Computed values

crystal & system & theory & remark & result \\
\hline
a-HfO2 with an OH site density of 6.7 sites/nm² & reaction O-[C6H12BO2]* + HfCl4 → O-HfCl3* + [C6H12BO2]Cl at a full inhibitor layer of pinacolborane (bound by HBpin + H* → BC6H12O2* + H2; 3.3 per nm²), cell footprint 1.19 nm² & r2SCAN+rVV10 & a surface atom is drawn up, over an unknown barrier; an unconfirmed saddle; includes a rearrangement of the surface; one patch of a glass that a learned potential made; other bonds change too & reacting B-Cl distance at the transition state 1.83 Å; reacting Hf-O distance at the transition state 2.04 Å; reacting B-O distance at the transition state 2.52 Å; reacting Hf-Cl distance at the transition state 4.06 Å \\
amorphous Si3N4 with 4.3 NH2 and 4.3 NH per nm² & reaction N-[C6H12BO2]* + HfCl4 → N-HfCl3* + [C6H12BO2]Cl at a full inhibitor layer of pinacolborane (bound by HBpin + H* → BC6H12O2* + H2; 1.7 per nm²), less one molecule per cell,, 1.16 nm² cell & r2SCAN+rVV10 & one patch of a glass that a learned potential made; the slab has a lower form & reacting B-Cl distance at the transition state 1.83 Å; reacting Hf-N distance at the transition state 2.16 Å; reacting B-N distance at the transition state 2.27 Å; reacting Hf-Cl distance at the transition state 3.48 Å \\
amorphous Al2O3 with 7.2 OH per nm² & reaction O-[C6H12BO2]* + MoO2Cl2 → O-MoO2Cl* + [C6H12BO2]Cl at a full inhibitor layer of pinacolborane (bound by HBpin + H* → BC6H12O2* + H2; 2.7 per nm²), 1.11 nm² cell & r2SCAN+rVV10 & an unconfirmed saddle; one patch of a glass that a learned potential made; the slab has a lower form & reacting B-Cl distance at the transition state 1.77 Å; reacting Mo-O distance at the transition state 1.86 Å; reacting B-O distance at the transition state 2.20 Å; reacting Mo-Cl distance at the transition state 3.90 Å \\